Computed values

Within transition-state theory on rev-vdW-DF2//r²SCAN+rVV10 (no better than guessing on published processes), the initial uptake of Mo(CO)6 with no inhibitor on bare NiAl(110) versus amorphous SiO2 with 4.1 OH per nm² (precursor at 10 Pa) (remark: this method missed its lab check on sticking probabilities; first steps on ideal surfaces, not a film's selectivity; one patch of a glass that a learned potential made; the slab has a lower form; this approach missed its lab check on selectivity) is found to have a log₁₀ of the uptake-rate ratio of NiAl(110) to SiO2 at 150 °C of 10.1.